DFT results

| crystal | space group | system | theory | remark | surface energy per unit area [J/m2] |
|---|---|---|---|---|---|
| BaGaGeH | P3m1 | (11-20) surface, 6.5 Å film | HSE06 | - | 0.73 |
| TiVAs | P4/nmm, #129 | (101) surface plane, t_film = 9.5 Å | LDA | doubtful: it includes the strain energy of another functional's geometry | 2.58 |
| Mg4NiCu | P4/mcc, #124 | (101) surface plane, t_film = 6.0 Å | TM | doubtful: it includes the strain energy of another functional's geometry | 1.27 |
| In2TeS4 | I4/m, #87 | (100) surface plane, t_film = 3.6 Å | PET-OMat-S (machine-learned potential) | - | 0.31 |
| Ruddlesden-Popper Sr3Fe2O6 | I4/mmm | (101) surface, 7.5 Å film | AM05 | not the ground state; doubtful: it includes the strain energy of another functional's geometry | 0.87 |
| TaRu3Si2 | P4/mmm, #123 | (101) surface plane, t_film = 11.1 Å | r2SCAN | - | 2.67 |
| PtAg2Cu3 | Pmmm | (110) surface, 6.6 Å film | r2SCAN | - | 1.20 |
| CoTi2Si2 | P4/mbm, #127 | (100) surface plane, t_film = 8.8 Å | PBEsol | - | 2.55 |
| MgAgSn | F-43m, #216 | (110) surface plane, t_film = 9.1 Å | r²SCAN+SOC | doubtful: it includes the strain energy of another functional's geometry | 0.86 |
| strontium nitride fluoride | Fd-3m, #227 | (001) surface plane, t_film = 10.6 Å | r2SCAN | - | 0.54 |
| AlB2-type vanadium diboride | P6/mmm, #191 | (10-11) surface plane, t_film = 7.8 Å | mBEEF | doubtful: it includes the strain energy of another functional's geometry | 2.19 |
| Cs2BiF6 | Fm-3m, #225 | (111) surface plane, t_film = 16.1 Å | LDA | doubtful: it includes the strain energy of another functional's geometry | 0.10 |
| ordered Ga0.5Al0.5P | R-3m, #166 | (11-20) surface plane, t_film = 9.6 Å | r²SCAN+D4 | - | 1.15 |
| TiTa2Nb6 | C2/m | (001) surface, 20.1 Å film | PBEsol | - | 2.76 |
| Nb2WMoC4 | P3m1 | (11-20) surface, 7.4 Å film | r2SCAN | - | 3.05 |
| Y2ScAlO6 | R-3, #148 | (11-20) surface plane, t_film = 10.9 Å | MACE-MPA-0 (machine-learned potential) | - | 1.04 |
| Rb2Te5 | C2/m | (001) surface, 15.3 Å film | LDA | doubtful: it includes the strain energy of another functional's geometry | 0.26 |
| Ni4Si | I4/m, #87 | (110) surface plane, t_film = 7.7 Å | r²SCAN+rVV10 | - | 3.01 |
| BaThSb2 | R-3m | (10-10) surface, 9.3 Å film | HISS | doubtful: it includes the strain energy of another functional's geometry | 1.24 |
| eta-TiNi3 | P63/mmc | (0001) surface, 14.4 Å film | MEAM (force field) | - | 2.10 |
| CsTlTe | P3m1, #156 | (11-20) surface plane, t_film = 12.4 Å | HSE06 | - | 0.12 |
| Cd3Hg2S3Se2 | C2 | (100) surface, 4.7 Å film | HSEsol | doubtful: it includes the strain energy of another functional's geometry | 0.42 |
| BaSbO2Cl | Cmcm, #63 | (100) surface plane, t_film = 8.7 Å | r²SCAN+D3(BJ) | - | 0.91 |
| Nb5Te4 | I4/m, #87 | (101) surface plane, t_film = 3.4 Å | r2SCAN | - | 1.06 |